First-principles data

r2SCAN+rVV10 gives the etch step (*C)3Si• + XeF2(g) → (*C)3SiF + XeF(g) (the dangling bond taking F from XeF2) on 4H-SiC(0001) with a single hydrogen atom chemisorbed on each first-layer Si atom (in-plane cell area of 0.98 nm²) (remark: on the hexagonally stacked one of this polytype's two terraces) a bond length d_Si–F in the product for the bond formed in the reaction of 1.61 Å. r2SCAN+rVV10 predicts that the etch step (*GeH)(*Si)2SiH + F2(g) → (*GeH)(*Si)SiHF + *SiF (F2 breaking the Si-Si back bond) on Si0.5Ge0.5(100)-(2×1):H (one H per dimer atom) (initial d(Si–H) = 1.49 Å, d(Si–Si) = 2.35 and 2.36 Å, d(Si–Ge) = 2.46 Å at the reacting Si, 2.36 Å bond cleaved, 1.22 nm² supercell) (remark: one random arrangement of the alloy) has a r(Si–F) of the shorter new bond in the product of 1.60 Å and a longer new Si-F bond, product-state length of 1.63 Å. r2SCAN+rVV10 gives the etch step (*N)(*O)2SiF + HF(g) + NH3(g) → (*N)(*O)SiF2 + *OH + NH3(g) (HF breaking the Si-O back bond, with NH3 as the proton's relay) on amorphous Si2N2O surface with 1.7 NH2/nm², 3.4 OH/nm² and 3.4 NH/nm² (bond cleavage at the Si initially bound to F (1.59 Å), O (1.62 Å), O (1.62 Å) and N (1.70 Å), the broken bond being 1.62 Å long, 1.18 nm² cell) (remark: its edge-sharing tetrahedra may be unusually reactive; one patch of a glass that a learned potential made; one site of one small amorphous model; the surface is metastable, as it has a lower form) a bond length d_Si–F in the product for the bond formed in the reaction of 1.58 Å and a bond length d_O–H in the product for the bond formed in the reaction of 0.97 Å. r2SCAN+rVV10 predicts that the etch step (*CH2)2(*O)SiF + HF(g) + H2O(g) → (*CH2)2SiF2 + *OH + H2O(g) (HF breaking the Si-O back bond, with H2O as the proton's relay; CH2 in place of two of the site's O neighbours) on hydroxylated α-cristobalite SiO2(101) (4.9 OH/nm², single silanols) (in-plane cell area of 1.63 nm²) has a bond length d_Si–F in the product for the bond formed in the reaction of 1.60 Å and a bond length d_O–H in the product for the bond formed in the reaction of 0.96 Å. r2SCAN+rVV10 gives the etch step (*Si)(*SiH)Si(OH)2 + HF(g) → (*SiH)SiF(OH)2 + *SiH (HF breaking the Si-Si back bond; once the site has reacted with 1 H2O) on H-terminated Si(110) (one H per surface Si atom) (in-plane cell area of 1.25 nm²) a bond length d_Si–F in the product for the bond formed in the reaction of 1.60 Å and a bond length d_Si–H in the product for the bond formed in the reaction of 1.49 Å.